α-cristobalite SiO2(101) with 4.9 single silanols per nm², reaction B-O-H* + GaMe3 → B-O-GaMe2* + CH4 (next cycle's ligand exchange; following O-H* + BCl3 → O-BCl2* + HCl and then O-BCl2* + H2O → O-BCl(OH)* + HCl and then O-BCl(OH)* + H2O → O-B(OH)2* + HCl; the grafted B is bonded to one O of the surface), 1.63 nm² cell / r2SCAN+rVV10 (remark: charges from the smooth valence density) / QTAIM charge on the reacting O atom at the transition state: -1.46 e / QTAIM charge on the reacting H atom at the transition state: 0.41 e / QTAIM charge on the reacting Ga atom at the transition state: 1.40 e / QTAIM charge on the reacting C atom at the transition state: -0.41 e